DFT results

Within r²SCAN+SOC, AgCNaO3 in C2/c is found to have a spin splitting ΔE_VB of 0.00 meV, a valence-band spin-splitting constant of 0.00 eV Å, a magnitude of the conduction-band spin splitting of 0.00 meV and a k-linear conduction-band spin-splitting coefficient of 0.00 eV Å.

Na2Sc2HfSe6 in C2/m was studied in r²SCAN+SOC, where its spin splitting ΔE_VB equals 0.00 meV, its valence-band spin-splitting constant equals 0.00 eV Å, its magnitude of the conduction-band spin splitting equals 0.00 meV and its k-linear conduction-band spin-splitting coefficient equals 0.00 eV Å.

Within r²SCAN+SOC, Ba2La2O13Si4 in P-1 is found to have a spin splitting ΔE_VB of 0.00 meV, a valence-band spin-splitting constant of 0.00 eV Å, a magnitude of the conduction-band spin splitting of 0.00 meV and a k-linear conduction-band spin-splitting coefficient of 0.00 eV Å.

Within r²SCAN+SOC, O11Se3V2 in P21/c is found to have a spin splitting ΔE_VB of 0.00 meV, a valence-band spin-splitting constant of 0.00 eV Å, a magnitude of the conduction-band spin splitting of 0.00 meV and a k-linear conduction-band spin-splitting coefficient of 0.00 eV Å.

BaCa2O8V2 in R-3m was studied in r²SCAN+SOC, where its spin splitting ΔE_VB equals 0.00 meV, its valence-band spin-splitting constant equals 0.00 eV Å, its magnitude of the conduction-band spin splitting equals 0.00 meV and its k-linear conduction-band spin-splitting coefficient equals 0.00 eV Å.

Within r²SCAN+SOC, ClOPaS in R3m is found to have a spin splitting ΔE_VB of 0.00 meV and a magnitude of the conduction-band spin splitting of 200 meV.

YTaS4 in C2/c was studied in r²SCAN+SOC, where its spin splitting ΔE_VB equals 0.00 meV, its valence-band spin-splitting constant equals 0.00 eV Å, its magnitude of the conduction-band spin splitting equals 0.00 meV and its k-linear conduction-band spin-splitting coefficient equals 0.00 eV Å.

Ba2Se4SnSr in P2/m was studied in r²SCAN+SOC, where its spin splitting ΔE_VB equals 0.00 meV, its valence-band spin-splitting constant equals 0.00 eV Å, its magnitude of the conduction-band spin splitting equals 0.00 meV and its k-linear conduction-band spin-splitting coefficient equals 0.00 eV Å.

AsRbSn in P63mc was studied in r²SCAN+SOC, where its spin splitting ΔE_VB equals 64 meV, its magnitude of the conduction-band spin splitting equals 17 meV and its k-linear conduction-band spin-splitting coefficient equals 0.72 eV Å.

Within r²SCAN+SOC, Na8SSb2 in C2/m is found to have a spin splitting ΔE_VB of 0.00 meV, a valence-band spin-splitting constant of 0.00 eV Å, a magnitude of the conduction-band spin splitting of 0.00 meV and a k-linear conduction-band spin-splitting coefficient of 0.00 eV Å.

Br7GaZr in Pc was studied in r²SCAN+SOC, where its spin splitting ΔE_VB equals 43 meV, its valence-band spin-splitting constant equals 0.22 eV Å, its magnitude of the conduction-band spin splitting equals 0.00 meV and its k-linear conduction-band spin-splitting coefficient equals 0.11 eV Å.

BLi3N2 in P42/mnm was studied in r²SCAN+SOC, where its spin splitting ΔE_VB equals 0.00 meV, its valence-band spin-splitting constant equals 0.00 eV Å, its magnitude of the conduction-band spin splitting equals 0.00 meV and its k-linear conduction-band spin-splitting coefficient equals 0.00 eV Å.

LiInP2O7 in P21 was studied in r²SCAN+SOC, where its spin splitting ΔE_VB equals 1 meV and its magnitude of the conduction-band spin splitting equals 0.00 meV.

GaKTe3 in P1 was studied in r²SCAN+SOC, where its spin splitting ΔE_VB equals 83 meV and its magnitude of the conduction-band spin splitting equals 110 meV.

Na4BaSi2Se6 in C2 was studied in r²SCAN+SOC, where its spin splitting ΔE_VB equals 11 meV, its valence-band spin-splitting constant equals 0.07 eV Å and its magnitude of the conduction-band spin splitting equals 4 meV.

Within r²SCAN+SOC, C11H17NO in C2 is found to have a spin splitting ΔE_VB of 0.00 meV and a magnitude of the conduction-band spin splitting of 0.00 meV.